Compound & Case & Theory & Remark & Result \\
\hline
thermal ALD of RuAl on Al/Ru-terminated RuAl(110) from Ru(acac)3, then Al(CH3CH(CH2)CH3)3 & doses: 10 Pa for 2 s then 100 Pa for 10 s, with 5 s purges, acac: acetylacetonate & a mean-field microkinetic model on rev-vdW-DF2 (worse than guessing on published processes) & this model missed its lab check; the precursor already loosens a ligand as it lands; the model has no sink for the precursor's carbon, so any that stays limits growth; no growth of RuAl, with solid Al2O3 favoured; that may be false, as this functional puts deposition too far uphill; not yet steady & net Al growth per cycle at 100 °C 0.0076 atoms/nm²; net Ru growth per cycle at 100 °C 0.00 atoms/nm²; net Al growth per cycle at 200 °C 0.044 atoms/nm²; net Ru growth per cycle at 200 °C 0.00 atoms/nm² \\
thermal ALD of CuAl2 on Al/Cu-terminated θ-CuAl2(101) from Cu(hfac)2, then Al(CH3CH(CH2)CH3)3 & doses: 10 Pa for 2 s then 100 Pa for 10 s, with 5 s purges, hfac: hexafluoroacetylacetonate & a mean-field microkinetic model on RPBE//rev-vdW-DF2 (worse than guessing on published processes) & this model missed its lab check; the precursor already loosens a ligand as it lands; the model has no sink for the precursor's carbon, so any that stays limits growth; saturation is unsure, as dense layers rebuild the surface; no growth of CuAl2, with solid C favoured; that may be false, as this functional puts deposition too far uphill & net Al growth per cycle at 200 °C 0.00 atoms/nm²; net Cu growth per cycle at 200 °C 0.00 atoms/nm²; net Al growth per cycle at 300 °C 0.00 atoms/nm²; net Cu growth per cycle at 300 °C 0.00 atoms/nm²; net Al growth per cycle at 400 °C 0.00 atoms/nm²; net Cu growth per cycle at 400 °C 0.00 atoms/nm² \\